{"compound": "rhombohedral CuGaSi2O6", "space_group": "R3", "system": "neutral Cu on the Si site (site 1 of 2), 40-atom supercell, elemental reference states", "method": "GGA-PBEsol", "formation energy [eV]": 4.77}
{"compound": "Zr3SSe5", "space_group": "P3m1", "system": "neutral S vacancy, 36-atom cell, from the pure elements", "method": "r²SCAN+D3(BJ)", "formation energy [eV]": 4.36}
{"compound": "rhombohedral Ba2CdTeO6", "space_group": "R-3", "system": "neutral Cd on the Ba site, 30-atom supercell, elemental reference states", "method": "AM05", "remark": "doubtful: it includes the strain energy of another functional's geometry", "formation energy [eV]": 4.92}
{"compound": "tetragonal Hf2RhNiCu2Al2", "space_group": "P-4m2", "system": "neutral vacant Ni site, 32-atom supercell, elemental reference states", "method": "PET-OMat-S (machine-learned potential)", "formation energy [eV]": 1.62}
{"compound": "Y5Sc3Sb8", "space_group": "R-3m", "system": "neutral Sc-on-Y antisite (site 1 of 3), 32-atom cell, from the pure elements", "method": "GGA-PBEsol", "formation energy [eV]": 0.36}
{"compound": "monoclinic TiSn3S4Te4", "space_group": "Cm", "system": "neutral S on the Sn site (next to 3 S and 3 Te), 24-atom supercell, elemental reference states", "method": "PET-OMat-S (machine-learned potential)", "remark": "doubtful: the cell, or its vacuum, may be too small for this result", "formation energy [eV]": 1.31}
{"compound": "cubic Ni7Zn", "space_group": "Fm-3m", "system": "neutral vacant Ni site (next to 10 Ni and 2 Zn), Ni-rich limit, 32-atom supercell", "method": "r²SCAN", "remark": "doubtful", "formation energy [eV]": 1.49}
{"compound": "Mn4AuC2As", "space_group": "P-6m2", "system": "neutral Mn vacancy (site 2 of 2), 32-atom cell, from the pure elements", "method": "GGA-PBEsol", "formation energy [eV]": 2.24}
{"compound": "cubic Ni3Sn7", "space_group": "Im-3m", "system": "neutral Sn on the Ni site, Sn-rich limit, 40-atom supercell", "method": "r²SCAN", "formation energy [eV]": 1.74}
{"compound": "hexagonal ScRu6P4", "space_group": "P-6m2", "system": "neutral H at an interstitial site, 33-atom supercell, elemental reference states", "method": "GGA-PBEsol", "formation energy [eV]": 0.27}
{"compound": "monoclinic La2Cr2C3", "space_group": "C2/m", "system": "neutral H at an interstitial site, 28-atom supercell, elemental reference states", "method": "OFR2", "remark": "doubtful: it includes the strain energy of another functional's geometry", "formation energy [eV]": -0.59}
{"compound": "monoclinic MgCu9In2", "space_group": "C2/m", "system": "neutral B at an interstitial site, 36-atom supercell, elemental reference states", "method": "BEEF-vdW", "remark": "doubtful: it includes the strain energy of another functional's geometry", "formation energy [eV]": 1.84}